Simulation summary

| Crystal | Space group | Case | Theory | ⟨dNN⟩ [Å] | d_min(Sc–first shell) [Å] | Longest Sc–neighbour distance in the first coordination sphere [Å] |
|---|---|---|---|---|---|---|
| Sc4N2Te3 | Pnma | +3% uniaxial strain along [100], other dimensions held | HSE06 | 2.346 | 2.023 | 2.112 |